Formula, Case, Method, Remark, Result
AlP (F-43m) with Se replacing 1.56% of the P atoms (3.8×10²⁰ cm⁻³), "periodic array of neutral dopants, at the undoped r2SCAN lattice, no spin-orbit coupling", r2SCAN, not checked against measurements, "Fermi level position above the CBM (pristine host, same electron density, compensating jellium) 0.234 eV"
P-4m2 GaAlAs₂ with 3.4×10²⁰ Si atoms/cm³ occupying 3.12% of the Ga positions, "ordered alloy, periodic array of neutral dopants, at the undoped r2SCAN lattice, no spin-orbit coupling", LAK on r²SCAN geometries, not checked against measurements, rigid-band Fermi level above the CBM of the pristine host at the same electron density 0.314 eV; rigid-band DOS at EF of the host at the same n-type carrier concentration 3.6e+21 per eV per cm³
HfS2 (P-3m1) with Br on 5.56% of the S sites (1.7×10²¹ cm⁻³), "bulk layered crystal, periodic array of neutral dopants, at the undoped r2SCAN+rVV10 lattice, no spin-orbit coupling", r²SCAN on r²SCAN+rVV10 geometries, not checked against measurements, "Fermi level position above the CBM (pristine host, same electron density, compensating jellium) 0.185 eV"
α-Ga2O3 (R-3c) with Sn on 3.12% of the Ga sites (1.3×10²¹ cm⁻³), "periodic array of neutral dopants, at the undoped r2SCAN lattice, no spin-orbit coupling", LAK on r²SCAN geometries, not checked against measurements, EF relative to the CB edge 1.231 eV
InGaZnO4 (R3m) with Sn on 6.25% of the Zn sites (7.7×10²⁰ cm⁻³), "crystal with Ga and Zn in separate layers, periodic array of neutral dopants, at the undoped r2SCAN lattice, no spin-orbit coupling", LAK on r²SCAN geometries, not checked against measurements, rigid-band Fermi level above the CBM of the pristine host at the same electron density 1.387 eV; rigid-band DOS at EF of the host at the same n-type carrier concentration 2.2e+21 per eV per cm³
anatase TiO₂ (I41/amd) doped with Ta on 1.56% of the Ti sites (4.6×10²⁰ cm⁻³), "periodic array of neutral dopants, at the undoped r2SCAN lattice, no spin-orbit coupling", TASK on r²SCAN geometries, not checked against measurements, rigid-band Fermi level above the CBM of the pristine host at the same electron density 0.202 eV; rigid-band DOS at EF of the host at the same n-type carrier concentration 3.8e+21 per eV per cm³
"Br-doped ZnO (P63mc, 1.39% of O sites substituted, 5.9×10²⁰ cm⁻³)", "periodic array of neutral dopants, at the undoped r2SCAN lattice, no spin-orbit coupling", r2SCAN, not checked against measurements, "Fermi level position above the CBM (pristine host, same electron density, compensating jellium) 0.872 eV"
In₂O₃ (Ia-3) doped with germanium to 4.8×10²⁰ cm⁻³ (1.56% of the indium sites), "periodic array of neutral dopants, site beside 6 O, at the undoped r2SCAN lattice, site symmetry -3, no spin-orbit coupling", TASK on r²SCAN geometries, "not checked against measurements; another form is close in energy, and other methods may prefer it", rigid-band Fermi level above the CBM of the pristine host at the same electron density 0.758 eV; rigid-band DOS at EF of the host at the same n-type carrier concentration 1.1e+21 per eV per cm³
"Ga_Zn-doped MgZnO₂ (Pmc2_1, 3.12% of Zn sites, 6.6×10^20 cm^-3)", "ordered alloy, periodic array of neutral dopants, at the undoped r2SCAN lattice, no spin-orbit coupling", r2SCAN, not checked against measurements, rigid-band Fermi level above the CBM of the pristine host at the same electron density 0.752 eV; rigid-band DOS at EF of the host at the same n-type carrier concentration 1.6e+21 per eV per cm³
In-substituted 3C-SiC (F-43m) at a doping level of 1.8×10²¹ atoms/cm³ (3.7% of C lattice positions), "periodic array of neutral dopants, at the undoped r2SCAN lattice, no spin-orbit coupling", HSE06 on r²SCAN geometries, "not checked against measurements; dopant states pin the Fermi level, so the carrier count is an estimate", rigid-band Fermi level above the CBM of the pristine host at the same electron density 0.110 eV; rigid-band DOS at EF of the host at the same n-type carrier concentration 1.2e+21 per eV per cm³
"MgZnO₂ (Pmc21) with Si replacing 12.5% of the Mg atoms, i.e. 2.6×10²¹ Si atoms per cm³", "ordered alloy, periodic array of neutral dopants, at the undoped r2SCAN lattice, no spin-orbit coupling", TASK on r²SCAN geometries, not checked against measurements, rigid-band Fermi level above the CBM of the pristine host at the same electron density 2.098 eV; rigid-band DOS at EF of the host at the same n-type carrier concentration 5.3e+21 per eV per cm³
P-4m2 GaAlAs₂ with 6.8×10²⁰ Si atoms/cm³ occupying 6.25% of the Al positions, "ordered alloy, periodic array of neutral dopants, at the undoped r2SCAN lattice, no spin-orbit coupling", TASK on r²SCAN geometries, not checked against measurements, rigid-band Fermi level above the CBM of the pristine host at the same electron density 0.464 eV; rigid-band DOS at EF of the host at the same n-type carrier concentration 4.3e+21 per eV per cm³